r²SCAN predicts that a (10-10) slab of InCoLa3S7 (P63) (half a plane of Co termination above S) has a sphere-integrated magnetic moment of the topmost cobalt atoms of 2.17 μ_B. r²SCAN gives a (100) slab of YbNdS3 (Cmcm) (YbNdS3 termination above YbNdS3) (remark: 4f moments left out) a sphere-integrated magnetic moment of the topmost ytterbium atoms of 0.59 μ_B.